Relaxed structures from a DFT study of these cases:
- an O vacancy with added H near the interface of SiO2 on the polar faces of 4H-SiC
- an O vacancy near the interface of SiO2 on the polar faces of 4H-SiC

They can include metastable forms and reference structures, such as a clean host or a free molecule. Learned potentials proposed many of the starting structures, and made any amorphous part.

A periodic cell (C91H9O62Si120, charge -3), relaxed in r2SCAN:
282
Lattice="11.0972 0 0 -0.4268 11.089 0 -0.8096 0.6209 25.9901" pbc="T T T"
C 4.062 4.64 0.489
C 4.934 1.644 0.638
C 3.18 7.641 0.624
C 7.969 1.054 0.731
C 1.896 2.392 0.749
C 0.981 5.308 0.726
C 6.165 6.866 0.686
C 8.277 9.037 0.681
C 10.856 0.115 0.754
C 10.017 3.067 0.773
C 7.036 3.9 0.768
C 9.185 6.073 0.815
C 0.188 8.296 0.797
C 5.312 9.825 0.776
C 2.321 10.572 0.753
Si 3.635 2.907 1.232
Si 2.771 5.862 1.17
Si 6.594 2.184 1.344
Si 5.733 5.135 1.293
Si 7.855 7.331 1.345
Si 4.888 8.091 1.335
Si 1.902 8.828 1.339
Si 7.042 10.329 1.277
Si 1.459 0.676 1.379
Si 0.612 3.578 1.385
Si 8.741 4.323 1.384
Si -0.221 6.592 1.435
Si 9.983 9.507 1.37
Si 4.04 11.053 1.357
Si 9.65 1.372 1.492
C 2.762 5.84 3.12
C 6.598 2.148 3.225
C 3.624 2.896 3.162
C 5.734 5.111 3.19
C 7.882 7.316 3.227
C 4.887 8.074 3.213
C 1.914 8.8 3.225
C 7.043 10.305 3.189
C 4.043 11.037 3.233
C 1.477 0.663 3.256
C 9.607 1.39 3.325
C 0.626 3.609 3.257
C 8.743 4.351 3.255
C -0.215 6.574 3.282
C 10.005 9.523 3.253
Si 5.317 3.379 3.831
Si 2.343 4.121 3.819
Si 7.443 5.586 3.849
Si 4.455 6.339 3.809
Si 1.505 7.062 3.846
Si 6.596 8.568 3.83
Si 6.182 0.42 3.853
Si 3.19 1.17 3.855
Si 0.217 1.891 3.902
Si 8.301 2.622 3.887
Si 10.456 4.839 3.884
Si 9.589 7.8 3.88
Si 3.616 9.304 3.86
Si 0.629 10.019 3.874
Si 8.729 10.752 3.889
C 6.175 0.392 5.75
C 5.316 3.353 5.738
C 2.351 4.097 5.732
C 7.448 5.572 5.74
C 4.459 6.316 5.721
C 1.501 7.048 5.742
C 6.597 8.537 5.733
C 3.191 1.143 5.759
C 0.208 1.871 5.787
C 8.303 2.608 5.767
C 10.448 4.826 5.765
C 9.59 7.783 5.764
C 3.614 9.276 5.755
C 0.628 10.003 5.77
C 8.731 10.73 5.774
Si 1.492 0.644 6.4
Si 9.586 1.374 6.381
Si 6.593 2.116 6.377
Si 3.62 2.866 6.383
Si 0.649 3.606 6.376
Si 8.733 4.339 6.368
Si 5.738 5.087 6.356
Si 2.768 5.82 6.376
Si -0.207 6.557 6.367
Si 7.872 7.304 6.359
Si 4.893 8.043 6.367
Si 1.917 8.776 6.386
Si 10.02 9.509 6.392
Si 7.022 10.256 6.391
Si 4.044 11.001 6.388
C 5.742 5.105 8.243
C -0.196 6.576 8.246
C 7.88 7.322 8.239
C 1.496 0.662 8.294
C 9.592 1.384 8.258
C 6.596 2.119 8.264
C 3.63 2.88 8.29
C 0.659 3.619 8.257
C 8.746 4.348 8.25
C 2.777 5.833 8.279
C 4.902 8.058 8.266
C 1.925 8.789 8.282
C 10.029 9.53 8.28
C 7.032 10.27 8.286
C 4.052 11.015 8.289
Si 7.009 3.852 8.838
Si 9.181 6.105 8.827
Si 7.89 0.911 8.914
Si 4.9 1.645 8.944
Si 1.926 2.395 8.922
Si 10.055 3.1 8.852
Si 4.053 4.604 8.92
Si 1.071 5.341 8.904
Si 6.18 6.826 8.888
Si 3.207 7.559 8.916
Si 0.217 8.298 8.9
Si 8.317 9.039 8.899
Si 5.327 9.78 8.921
Si 2.352 10.517 8.916
Si -0.647 11.261 8.909
C 10.072 3.098 10.716
C 7.009 3.855 10.693
C 9.188 6.118 10.679
C 7.901 0.927 10.829
C 1.933 2.415 10.831
C 4.062 4.615 10.83
C 1.078 5.347 10.818
C 6.191 6.832 10.788
C 3.217 7.573 10.826
C 0.221 8.301 10.794
C 8.327 9.046 10.79
C 5.336 9.788 10.83
C 2.358 10.53 10.81
C -0.642 11.276 10.802
C 4.903 1.655 10.875
Si 8.755 4.356 11.115
Si 1.499 0.679 11.412
Si 5.794 5.095 11.402
Si -0.232 6.563 11.399
Si 7.91 7.299 11.386
Si 1.924 8.805 11.425
Si 10.04 9.545 11.4
Si 7.054 10.275 11.437
Si 9.611 1.425 11.46
Si 6.626 2.171 11.462
Si 3.625 2.906 11.506
Si 0.625 3.624 11.457
Si 2.79 5.848 11.46
Si 4.927 8.061 11.468
Si 4.053 11.003 11.496
C 8.759 4.331 12.842
C 1.508 0.675 13.265
C 5.838 5.077 13.289
C -0.258 6.529 13.299
C 7.93 7.26 13.277
C 1.908 8.799 13.303
C 10.049 9.555 13.274
C 7.065 10.259 13.313
C 9.606 1.445 13.441
C 6.64 2.18 13.392
C 0.586 3.627 13.405
C 2.806 5.86 13.37
C 4.947 8.05 13.411
C 4.059 10.984 13.429
C 3.601 2.924 13.472
Si 7.66 5.435 13.815
Si 9.623 7.81 13.843
Si 8.376 2.869 13.905
Si 10.219 4.789 13.862
Si 4.579 6.298 13.941
Si 1.444 7.076 13.902
Si 0.649 10.05 13.896
Si 8.757 10.766 13.944
Si 6.235 0.415 13.99
Si 3.191 1.15 13.977
Si 0.252 1.875 13.99
Si 5.365 3.409 13.981
Si 2.26 4.199 14.05
Si 6.696 8.516 13.953
Si 3.591 9.219 14.042
C 8.742 4.4 15.167
H 1.274 7.153 15.346
O 9.564 7.929 15.472
O 0.702 10.235 15.542
O 6.361 0.379 15.573
O 2.975 1.062 15.609
O 0.461 1.684 15.628
O 5.475 3.632 15.621
O 4.806 6.167 15.577
O 7.026 8.51 15.583
O 8.784 10.488 15.591
O 1.986 4.512 15.665
O 3.369 8.927 15.653
Si 1.534 0.589 16.221
Si 8.501 8.969 16.153
H 8.736 4.431 16.254
Si 5.158 4.912 16.561
H 9.401 0.824 16.926
Si 2.358 5.186 17.101
O 2.436 6.798 17.105
Si 3.124 8.282 17.132
Si 5.469 11.477 17.197
O 3.83 4.635 17.442
O 9.539 1.542 17.557
O 6.869 1.76 17.627
H 4.539 2.339 17.713
O 6.215 5.25 17.734
O 8.86 8.84 17.701
O 1.619 0.452 17.825
O 4.574 8.174 17.828
O 6.485 10.182 17.752
O 2.086 9.124 18.047
O 1.443 4.633 18.318
Si 8.248 2.08 18.363
O 8.545 3.681 18.617
Si 5.719 9.04 18.591
O 8.963 6.378 18.707
Si 8.449 7.902 18.945
Si 1.521 10.365 18.917
Si 4.418 2.479 19.139
O 6.838 7.954 19.075
Si 5.772 5.21 19.343
O 2.822 2.595 19.443
Si 8.59 5.017 19.525
Si 1.76 3.762 19.665
O 5.173 3.773 19.742
H 4.826 6.258 19.705
O 0.119 10.06 19.676
O 8.151 1.371 19.819
O 5.033 9.649 19.922
O 5.02 1.259 20.019
O 2.589 10.691 20.101
O 0.383 3.079 20.165
O 7.147 5.314 20.193
O 9.145 8.529 20.255
Si 4.163 10.873 20.493
O 9.647 4.854 20.733
Si -0.97 9.687 20.809
O 2.334 4.717 20.869
Si 8.671 1.132 21.3
Si -0.604 3.619 21.335
O 9.245 10.942 21.319
O 9.517 2.432 21.776
O 1.014 6.728 21.775
O -0.209 9.063 22.096
O 4.527 10.835 22.079
Si 1.596 5.273 22.197
O 7.371 0.955 22.261
O 0.356 4.239 22.512
Si 0.186 7.675 22.79
Si 5.609 11.552 23.05
O 9.95 6.842 23.223
O 2.504 5.512 23.512
O 5.216 1.571 23.862
O 8.852 4.471 24.08
O 1.149 7.939 24.064
O 4.1 3.708 24.198
O 6.109 10.605 24.248
O 9.792 2.053 24.33
O 5.062 6.002 24.285
O 3.944 8.205 24.259
O 6.686 8.237 24.264
O 2.396 10.138 24.321
O 8.678 10.416 24.311
O -0.004 11.229 24.331
O 2.607 1.6 24.357
Si 9.592 5.89 24.478
Si 3.667 5.181 24.606
Si 4.061 2.219 24.759
Si 5.322 7.517 24.817
Si 2.454 8.586 24.778
Si 7.298 9.681 24.82
Si 1.498 11.33 24.907
Si 9.632 11.637 24.892
Si 8.807 3.138 25.046
O 7.456 2.154 25.309
O -0.087 5.682 25.277
O 8.544 6.767 25.354
H 1.006 3.027 25.645
H 6.263 4.506 25.664
H -0.64 8.868 25.692
H 4.473 10.461 25.675

A periodic cell (C91H9O62Si120, charge -2, net moment 1 μB), relaxed in r2SCAN:
282
Lattice="11.0972 0 0 -0.4268 11.089 0 -0.8096 0.6209 25.9901" pbc="T T T"
C 4.057 4.642 0.494
C 4.927 1.647 0.641
C 3.173 7.638 0.623
C 7.964 1.052 0.729
C 1.891 2.391 0.749
C 0.975 5.308 0.725
C 6.16 6.867 0.689
C 8.271 9.038 0.678
C 10.851 0.116 0.752
C 10.013 3.065 0.772
C 7.031 3.899 0.766
C 9.181 6.073 0.812
C 0.183 8.295 0.794
C 5.306 9.825 0.774
C 2.317 10.57 0.751
Si 3.628 2.908 1.236
Si 2.763 5.862 1.173
Si 6.591 2.185 1.342
Si 5.732 5.134 1.294
Si 7.852 7.331 1.345
Si 4.882 8.091 1.334
Si 1.895 8.827 1.338
Si 7.036 10.328 1.276
Si 1.455 0.673 1.378
Si 0.607 3.579 1.383
Si 8.736 4.323 1.382
Si -0.226 6.592 1.433
Si 9.979 9.506 1.368
Si 4.034 11.052 1.355
Si 9.643 1.373 1.491
C 2.756 5.842 3.121
C 6.594 2.15 3.224
C 3.618 2.899 3.163
C 5.73 5.111 3.19
C 7.877 7.318 3.226
C 4.881 8.075 3.212
C 1.908 8.802 3.224
C 7.037 10.306 3.187
C 4.038 11.038 3.232
C 1.472 0.665 3.255
C 9.602 1.391 3.324
C 0.62 3.61 3.256
C 8.738 4.353 3.253
C -0.221 6.574 3.281
C 10 9.523 3.251
Si 5.312 3.383 3.832
Si 2.337 4.124 3.82
Si 7.439 5.59 3.848
Si 4.451 6.341 3.812
Si 1.5 7.065 3.846
Si 6.592 8.569 3.829
Si 6.177 0.424 3.853
Si 3.185 1.174 3.853
Si 0.212 1.893 3.903
Si 8.297 2.625 3.885
Si 10.45 4.841 3.884
Si 9.584 7.802 3.879
Si 3.611 9.306 3.859
Si 0.624 10.023 3.872
Si 8.725 10.754 3.889
C 6.173 0.402 5.748
C 5.315 3.364 5.738
C 2.347 4.108 5.732
C 7.445 5.581 5.739
C 4.456 6.326 5.723
C 1.496 7.058 5.742
C 6.594 8.547 5.732
C 3.188 1.155 5.757
C 0.204 1.882 5.786
C 8.3 2.618 5.765
C 10.445 4.835 5.764
C 9.587 7.792 5.764
C 3.611 9.286 5.753
C 0.625 10.013 5.768
C 8.728 10.74 5.773
Si 1.487 0.654 6.398
Si 9.583 1.382 6.382
Si 6.591 2.124 6.376
Si 3.617 2.877 6.382
Si 0.644 3.614 6.378
Si 8.73 4.347 6.367
Si 5.735 5.096 6.358
Si 2.765 5.829 6.377
Si -0.212 6.563 6.368
Si 7.868 7.311 6.36
Si 4.889 8.051 6.367
Si 1.913 8.783 6.384
Si 10.015 9.517 6.391
Si 7.018 10.264 6.389
Si 4.042 11.009 6.385
C 8.739 4.349 8.247
C 5.737 5.103 8.246
C -0.204 6.574 8.248
C 7.872 7.32 8.24
C 1.49 0.661 8.29
C 9.586 1.385 8.258
C 6.59 2.12 8.262
C 3.623 2.879 8.287
C 0.651 3.619 8.259
C 2.769 5.833 8.279
C 4.896 8.055 8.267
C 1.919 8.788 8.279
C 10.022 9.528 8.277
C 7.024 10.27 8.284
C 4.045 11.013 8.285
Si 7.005 3.852 8.844
Si 9.173 6.101 8.834
Si 7.884 0.91 8.913
Si 4.891 1.643 8.94
Si 1.92 2.393 8.923
Si 10.045 3.103 8.856
Si 4.045 4.603 8.921
Si 1.063 5.339 8.91
Si 6.174 6.822 8.893
Si 3.199 7.557 8.916
Si 0.21 8.295 8.9
Si 8.309 9.037 8.897
Si 5.318 9.775 8.919
Si 2.343 10.516 8.916
Si -0.653 11.257 8.906
C 10.059 3.095 10.72
C 7.003 3.849 10.7
C 9.176 6.108 10.686
C 7.891 0.92 10.826
C 1.923 2.405 10.829
C 4.051 4.607 10.829
C 1.067 5.338 10.823
C 6.182 6.823 10.796
C 3.207 7.563 10.828
C 0.213 8.291 10.789
C 8.316 9.038 10.785
C 5.324 9.777 10.829
C 2.344 10.52 10.81
C -0.651 11.266 10.796
C 4.894 1.643 10.868
Si 8.745 4.35 11.139
Si 1.486 0.672 11.411
Si 5.785 5.081 11.411
Si -0.247 6.557 11.405
Si 7.904 7.292 11.396
Si 1.912 8.794 11.423
Si 10.031 9.534 11.393
Si 7.045 10.267 11.423
Si 9.606 1.422 11.454
Si 6.616 2.168 11.457
Si 3.618 2.896 11.501
Si 0.613 3.614 11.462
Si 2.778 5.837 11.459
Si 4.917 8.05 11.471
Si 4.038 10.994 11.482
C 8.748 4.329 12.87
C 1.497 0.665 13.274
C 5.826 5.065 13.297
C -0.268 6.525 13.303
C 7.921 7.26 13.289
C 1.897 8.786 13.306
C 10.038 9.549 13.267
C 7.053 10.254 13.301
C 9.6 1.439 13.423
C 6.629 2.17 13.387
C 0.578 3.616 13.41
C 2.795 5.849 13.374
C 4.935 8.038 13.425
C 4.045 10.973 13.424
C 3.59 2.911 13.471
Si 7.645 5.435 13.849
Si 9.615 7.805 13.84
Si 6.223 0.407 13.929
Si 8.369 2.855 13.927
Si 10.216 4.787 13.89
Si 4.567 6.28 13.95
Si 1.43 7.061 13.904
Si 0.634 10.036 13.888
Si 8.751 10.765 13.923
Si 3.178 1.142 13.968
Si 0.234 1.867 13.973
Si 5.354 3.397 13.971
Si 2.253 4.184 14.045
Si 6.686 8.51 13.959
Si 3.577 9.206 14.038
C 8.742 4.392 15.195
H 1.27 7.139 15.351
O 9.562 7.935 15.48
O 0.684 10.212 15.541
O 5.878 11.433 15.539
O 2.959 1.041 15.611
O 0.415 1.663 15.648
O 5.467 3.588 15.628
O 4.772 6.128 15.595
O 7.009 8.548 15.599
O 8.762 10.502 15.56
O 2.005 4.472 15.673
O 3.35 8.944 15.669
Si 8.507 8.993 16.125
Si 1.516 0.56 16.211
H 8.731 4.439 16.282
Si 5.158 4.873 16.564
H 10.171 1.768 16.947
Si 6.185 0.557 17.113
Si 2.368 5.14 17.106
O 2.429 6.758 17.125
Si 3.083 8.249 17.121
H 4.766 0.759 17.408
O 7.099 1.833 17.53
O 3.839 4.572 17.466
O 6.216 5.215 17.74
O 8.779 8.932 17.698
O 1.624 0.442 17.818
O 9.759 1.514 17.784
O 4.543 8.168 17.81
O 6.249 10.282 17.855
O 2.094 9.127 18.064
O 1.447 4.593 18.323
Si 8.432 2.161 18.399
O 8.613 3.771 18.592
Si 5.623 9.015 18.647
O 8.969 6.467 18.704
Si 8.42 7.977 18.94
Si 1.483 10.358 18.925
Si 4.476 2.482 19.125
O 6.804 8.003 19.074
O 2.877 2.6 19.436
Si 5.808 5.187 19.355
Si 8.642 5.098 19.522
Si 1.79 3.754 19.681
H 4.84 6.217 19.713
O 0.083 10.052 19.667
O 8.164 1.431 19.811
O 5.253 3.735 19.8
O 5.051 1.17 19.911
O 4.894 9.581 19.963
O 2.536 10.727 20.115
O 0.422 3.062 20.199
O 7.19 5.344 20.187
O 9.071 8.608 20.266
Si 4.106 10.864 20.531
O 9.722 4.91 20.701
Si -0.998 9.721 20.825
O 2.356 4.726 20.872
Si 8.672 1.187 21.31
Si -0.576 3.655 21.339
O 9.259 11.009 21.328
O 9.493 2.506 21.768
O 1.019 6.75 21.764
O -0.238 9.068 22.093
O 4.502 10.89 22.096
O 7.355 0.991 22.239
Si 1.614 5.302 22.196
O 0.376 4.267 22.519
Si 0.176 7.681 22.785
Si 5.611 11.587 23.062
O 9.948 6.836 23.215
O 2.516 5.553 23.509
O 5.229 1.603 23.878
O 8.853 4.469 24.078
O 1.136 7.949 24.06
O 4.061 3.713 24.193
O 6.115 10.614 24.23
O 9.788 2.049 24.317
O 5.067 5.997 24.294
O 3.937 8.196 24.258
O 6.677 8.242 24.264
O 2.397 10.133 24.32
O 8.676 10.415 24.307
O -0.006 11.227 24.328
O 2.61 1.59 24.352
Si 9.589 5.891 24.477
Si 3.663 5.191 24.612
Si 4.05 2.228 24.765
Si 5.319 7.516 24.819
Si 2.448 8.582 24.777
Si 7.295 9.683 24.818
Si 1.495 11.325 24.906
Si 9.63 11.636 24.889
Si 8.808 3.135 25.044
O 7.463 2.144 25.309
O -0.089 5.686 25.276
O 8.539 6.767 25.35
H 1.002 3.026 25.645
H 6.258 4.507 25.662
H -0.646 8.866 25.69
H 4.466 10.459 25.672

A periodic cell (C91H9O62Si120, charge +1), relaxed in r2SCAN:
282
Lattice="11.0972 0 0 -0.4268 11.089 0 -0.8096 0.6209 25.9901" pbc="T T T"
C 4.063 4.633 0.507
C 4.929 1.636 0.643
C 3.175 7.626 0.628
C 7.961 1.039 0.727
C 0.972 5.301 0.722
C 6.157 6.861 0.698
C 8.269 9.031 0.679
C 2.318 10.557 0.749
C 10.851 0.111 0.756
C 1.885 2.381 0.754
C 10.012 3.052 0.779
C 7.033 3.888 0.773
C 9.181 6.065 0.815
C 0.181 8.287 0.796
C 5.307 9.816 0.771
Si 3.624 2.897 1.231
Si 2.755 5.853 1.165
Si 6.596 2.173 1.339
Si 5.739 5.128 1.292
Si 7.852 7.323 1.341
Si 4.88 8.085 1.328
Si 1.894 8.816 1.335
Si 7.033 10.321 1.263
Si 1.46 0.659 1.37
Si 0.605 3.578 1.376
Si 8.736 4.316 1.387
Si -0.226 6.584 1.429
Si 9.979 9.498 1.363
Si 4.033 11.04 1.352
Si 9.633 1.364 1.487
C 2.749 5.841 3.122
C 6.593 2.147 3.229
C 3.618 2.895 3.16
C 5.728 5.109 3.193
C 7.874 7.319 3.227
C 4.877 8.071 3.213
C 1.902 8.803 3.226
C 9.996 9.518 3.249
C 7.033 10.309 3.185
C 4.033 11.032 3.234
C 1.467 0.665 3.253
C 9.6 1.385 3.324
C 0.617 3.607 3.257
C 8.734 4.353 3.261
C -0.223 6.569 3.284
Si 3.182 1.175 3.848
Si 5.308 3.383 3.835
Si 2.338 4.123 3.815
Si 7.437 5.592 3.847
Si 4.447 6.338 3.816
Si 1.495 7.07 3.845
Si 6.59 8.568 3.829
Si 6.168 0.425 3.852
Si 0.209 1.893 3.912
Si 8.297 2.629 3.883
Si 10.444 4.841 3.886
Si 9.58 7.802 3.88
Si 3.604 9.304 3.857
Si 0.616 10.023 3.87
Si 8.724 10.748 3.889
C 6.166 0.412 5.749
C 5.31 3.376 5.74
C 2.339 4.122 5.732
C 7.44 5.592 5.743
C 4.45 6.339 5.724
C 1.49 7.071 5.745
C 6.587 8.561 5.733
C 3.18 1.169 5.756
C 0.198 1.894 5.792
C 8.294 2.627 5.768
C 10.441 4.847 5.769
C 9.582 7.805 5.767
C 3.603 9.3 5.757
C 0.618 10.026 5.77
C 8.721 10.751 5.775
Si 1.478 0.665 6.398
Si 9.576 1.391 6.38
Si 6.582 2.133 6.37
Si 3.609 2.889 6.38
Si 0.636 3.625 6.377
Si 8.725 4.356 6.367
Si 5.726 5.106 6.353
Si 2.759 5.84 6.376
Si -0.219 6.576 6.368
Si 7.862 7.323 6.356
Si 4.88 8.062 6.363
Si 1.902 8.795 6.385
Si 10.008 9.529 6.392
Si 7.011 10.274 6.387
Si 4.032 11.022 6.382
C 5.722 5.107 8.241
C 7.858 7.328 8.237
C 1.474 0.667 8.296
C 9.573 1.388 8.26
C 6.577 2.123 8.259
C 3.608 2.882 8.285
C 0.639 3.625 8.262
C 8.728 4.352 8.25
C 2.754 5.838 8.28
C -0.216 6.582 8.252
C 4.88 8.059 8.264
C 1.899 8.795 8.284
C 10.007 9.535 8.284
C 7.01 10.275 8.286
C 4.028 11.017 8.286
Si 6.988 3.855 8.832
Si 9.159 6.109 8.823
Si 7.87 0.914 8.909
Si 4.877 1.649 8.932
Si 1.905 2.398 8.925
Si 10.035 3.102 8.851
Si 4.028 4.605 8.914
Si 1.048 5.343 8.909
Si 6.158 6.826 8.88
Si 3.18 7.562 8.913
Si 0.189 8.302 8.906
Si 8.294 9.041 8.894
Si 5.301 9.779 8.912
Si 2.326 10.521 8.916
Si -0.668 11.264 8.909
C 10.046 3.089 10.723
C 6.98 3.845 10.688
C 9.159 6.111 10.676
C 7.872 0.914 10.832
C 1.901 2.406 10.839
C 4.031 4.606 10.827
C 1.044 5.339 10.826
C 6.159 6.823 10.783
C 3.179 7.564 10.825
C 0.178 8.301 10.814
C 8.293 9.037 10.796
C 5.3 9.777 10.824
C 2.319 10.522 10.813
C -0.674 11.274 10.815
C 4.874 1.647 10.868
Si 8.726 4.349 11.105
Si 1.469 0.675 11.423
Si 6.598 2.163 11.442
Si 5.763 5.085 11.388
Si -0.263 6.556 11.399
Si 7.877 7.287 11.374
Si 1.887 8.798 11.428
Si 9.996 9.552 11.41
Si 7.014 10.263 11.415
Si 9.579 1.422 11.453
Si 3.595 2.899 11.502
Si 0.599 3.618 11.465
Si 2.756 5.839 11.458
Si 4.89 8.05 11.453
Si 4.016 10.996 11.473
C 8.735 4.332 12.832
C 1.471 0.676 13.29
C 5.809 5.069 13.272
C -0.29 6.532 13.306
C 7.899 7.256 13.275
C 1.864 8.797 13.309
C 9.985 9.578 13.328
C 7.008 10.245 13.315
C 6.612 2.169 13.38
C 0.556 3.622 13.431
C 2.772 5.853 13.369
C 4.905 8.038 13.399
C 4.017 10.976 13.409
C 9.569 1.45 13.489
C 3.577 2.916 13.471
Si 7.624 5.427 13.801
Si 9.588 7.806 13.826
Si 6.167 0.414 13.912
Si 8.339 2.888 13.897
Si 10.186 4.79 13.866
Si 4.543 6.28 13.929
Si 1.416 7.067 13.914
Si 6.643 8.477 13.936
Si 0.616 10.051 13.916
Si 8.671 10.789 13.91
Si 3.166 1.147 13.974
Si 0.231 1.876 14.031
Si 5.34 3.403 13.973
Si 3.552 9.209 14.031
Si 2.244 4.191 14.06
C 8.701 4.414 15.16
H 1.253 7.137 15.363
O 9.562 7.979 15.463
O 2.995 1.007 15.612
O 5.516 3.6 15.606
O 4.794 6.142 15.554
O 6.969 8.434 15.593
O 3.338 8.944 15.646
O 0.645 10.222 15.566
O 5.814 11.444 15.55
O 0.461 1.666 15.693
O 2.012 4.472 15.681
O 8.359 10.546 15.76
Si 1.567 0.543 16.247
H 8.672 4.454 16.245
Si 8.435 8.852 16.181
Si 5.2 4.895 16.53
Si 6.946 11.266 16.649
Si 2.43 5.127 17.115
O 2.493 6.745 17.101
Si 3.13 8.238 17.106
O 7.829 1.6 17.195
H -0.4 1.888 17.345
O 3.907 4.571 17.437
O 6.321 5.3 17.619
O 4.63 8.196 17.716
O 8.849 8.868 17.707
O 6.484 10.199 17.743
O 1.282 11.498 17.842
O 10.254 1.573 18.145
O 2.139 9.087 18.058
O 1.511 4.586 18.334
Si 8.779 2.137 18.422
O 8.768 3.758 18.489
Si 5.75 8.971 18.559
O 9.114 6.434 18.681
Si 1.542 10.309 18.943
O 6.884 7.911 19.004
Si 8.505 7.904 18.967
Si 5.962 5.104 19.227
O 3.053 2.701 19.423
O 5.587 3.545 19.395
Si 8.787 5.053 19.477
O 5.085 1.052 19.689
Si 1.892 3.775 19.7
H 4.913 6.002 19.703
O 0.133 10.016 19.675
O 8.21 1.463 19.769
O 5.063 9.562 19.871
Si 4.54 2.532 20.055
O 7.316 5.29 20.097
O 2.617 10.618 20.126
O 0.569 3.027 20.245
O 9.117 8.571 20.28
Si 4.203 10.789 20.448
O 9.838 4.854 20.667
Si -0.959 9.704 20.831
O 2.428 4.767 20.892
Si 8.711 1.187 21.284
Si -0.469 3.614 21.349
O 9.261 10.983 21.286
H 4.478 2.71 21.512
O 9.578 2.473 21.747
O 1.036 6.753 21.781
O 4.588 10.886 22.012
O -0.224 9.072 22.12
O 7.386 1.03 22.21
Si 1.655 5.317 22.212
O 0.439 4.256 22.542
Si 0.18 7.675 22.798
Si 5.649 11.584 23.028
O 9.95 6.823 23.215
O 2.546 5.572 23.532
O 5.231 1.563 23.867
O 8.842 4.459 24.087
O 1.127 7.937 24.087
O 4.081 3.7 24.208
O 6.147 10.607 24.196
O 9.785 2.04 24.317
O 5.095 5.979 24.319
O 3.942 8.175 24.264
O 6.687 8.229 24.28
O 2.408 10.119 24.326
O 8.698 10.394 24.318
O 0.001 11.226 24.328
O 2.619 1.581 24.358
Si 9.587 5.88 24.473
Si 3.686 5.181 24.619
Si 4.066 2.208 24.754
Si 5.327 7.506 24.822
Si 2.452 8.566 24.773
Si 7.308 9.672 24.808
Si 1.503 11.313 24.895
Si 9.637 11.628 24.883
Si 8.807 3.124 25.041
O 7.46 2.128 25.316
O -0.093 5.666 25.281
O 8.54 6.753 25.357
H 0.996 3.014 25.648
H 6.259 4.5 25.669
H -0.646 8.859 25.691
H 4.468 10.448 25.667
